Simulation summary

* Ga₄TeSeS₂ [Cm]: SCAN (remark: doubtful: it includes the strain energy of another functional's geometry) formation energy from the elements -0.58 eV atom⁻¹
* ordered In$_{0.5}$Al$_{0.5}$P [Pmmn, #59]: optB86b-vdW (remark: doubtful: it includes the strain energy of another functional's geometry) formation energy from the elements -0.18 eV atom⁻¹
* HfTiMoNi [P4mm]: PET-OMat-S (machine-learned potential) volume per atom 16.0 Å³ per atom
* Ag2ZnCl4 [I-42m]: HSE computed bandgap 3.85 eV
* AlInSbBi [Pmm2, #25], biaxial ε$_∥$ = -0.8%, (010) plane: r²SCAN lowest Γ-point phonon frequency excluding acoustic modes (imaginary reported as negative) 39.89 cm^-1
* MnRuRhGe [F$\bar{4}$3m, #216]: MACE-MPA-0 (machine-learned potential) polycrystalline longitudinal sound velocity 5.920 km/s, transverse wave speed c$_T$ in a polycrystalline solid 2.940 km/s, Θ$_D$ (elastic) 408.8 K
* Rb$_2$H$_2$SSe [Pm, #6]: r²SCAN static relative permittivity 5.8
* ordered Sc$_{0.6}$Al$_{0.4}$N [I4/mmm, #139]: GGA-PBEsol bulk elastic modulus 221 GPa
* ordered Hg$_{0.2}$Zn$_{0.8}$Te [I$\bar{4}$m2, #119], [100], [001] shear strain component = +3.6%: Stillinger-Weber (force field) (remark: without LO-TO splitting) highest Γ-point phonon frequency 276 cm^-1
* PtCu3 [Cmmm], on the lattice of PtPd3: HSE N(E) within ~0.2 eV of E$_F$ 0.278 states/eV per atom, avg. Fermi velocity v$_F$ 8.810 10⁵ m/s
* In$_2$S$_2$Se [Cc, #9]: r²SCAN+SOC m$_h$* (harmonic average over directions) 0.698 m0
* CuBiZrS$_4$ [Imma, #74], under 1 GPa pressure: r²SCAN length of lattice vector a 7.491 Å, length of lattice vector b 7.565 Å, cell parameter along the c axis 10.88 Å, mass density 5.302 g/cm3, mean NN distance 2.424 Å, shortest Zr–neighbor distance in the first coordination shell 2.557 Å
* InCl$_2$Br [C2/m, #12]: rVV10 volume per atom 28.4 Å³ per atom
* KLaSn2O6 [Imm2], on the lattice of KLaTi2O6: PBEsol+U computed bandgap 2.86 eV
* HfCuGaAl [Pmmm, #47]: HSE12s (remark: without LO-TO splitting) highest Γ-point phonon frequency 319 cm^-1
* Cu$_2$SnCl$_6$ [R3, #146]: GGA-PBEsol m$_h$* (harmonic average over directions) 3.039 m0